When NaZr2AsTe2 in R-3m is calculated with PET-OMat-S (machine-learned potential), the bulk modulus is 54 GPa.
We ran r2SCAN meta-GGA on the neutral Ag vacancy (VAg) (site 2 of 4) in Ca₃Ag₈Ga in Cm, #8 (36-site supercell) and found that its density of states within about 0.4 eV of the Fermi level is 0.395 states/eV per atom.
We ran SCAN+rVV10 on the neutral Ag vacancy (VAg) (10-fold site) in Ag₄Zn₂Al in Cmmm, #65 (28-site supercell) (remark: doubtful) and found that its density of states within about 0.4 eV of the Fermi level is 0.286 states/eV per atom.
We ran HISS+SOC on a (101̄0) slab of Cs₂ThI₆ in P3̄m1, #164 (14.5 Å thin film) and found that its calculated smallest direct gap is 4.281 eV.
When a (100) slab of Ta₂Ge in Pnma, #62 (10.2 Å thin film) is calculated with DFT (PBEsol), the surface energy is 3.17 J/m2.
When a (311) slab of A15 wolfram (5.1 Å thin film) is calculated with DFT (PBEsol), the calculated band gap is 0.00 eV. In experiments on bulk W (β, Pm-3n), the band gap is 0 eV (a metal, no gap).
When a (101) slab of indium monobismuthide (InBi) in P4/nmm, #129 (13.8 Å thin film) is calculated with HSE12+SOC (remark: doubtful: it includes the strain energy of another functional's geometry), the surface energy is 0.31 J/m2.
When a (110) slab of MgLaAgIn in F4̄3m, #216 (12.9 Å thin film) is calculated with DFT (PBEsol), the surface energy is 0.90 J/m2.
When MnW3B8 in Pm is calculated with r²SCAN-L (remark: doubtful: it includes the strain energy of another functional's geometry), the formation energy is -0.27 eV/atom.
When La substituting for W (LaW) in hexagonal tungsten mononitride in P6̄m2, #187 (1 out of 18) is calculated with r2SCAN meta-GGA (remark: doubtful), the substitution energy is -1.38 eV.
We ran DFT (PBEsol) on NdScO₄ in Cm, #8 and found that its magnetic moment is 0.50 μB/atom.
We ran HSE06 hybrid DFT on Ge substituting for Cu (GeCu) in L12-ordered Au₃Cu (1 out of 8) and found that its substitution energy is 0.81 eV.
We ran r2SCAN meta-GGA on a (101) slab of MnFe₂F₈ in I4̄2m, #121 (8.7 Å thin film) (remark: not the ground state) and found that its ionization potential is 7.60 eV.
We ran HISS on NbBC in P6̄m2, #187 and found that its volume is 9.0 Å³/atom.
We ran DFT-LDA on a neutral Ir vacancy in IrPdZnSn in I-4m2 (32-atom cell) and found that its density of states within about 0.4 eV of the Fermi level is 0.403 states/eV per atom.
We ran r2SCAN meta-GGA on the neutral Ni vacancy (VNi) (site 1 of 2) in G-phase Ti₆Ni₇Al₁₆ (29-site supercell) and found that its mean outward shift of the defect site's first shell of neighbours is -0.044 Å and its largest shift of a host atom is 0.044 Å.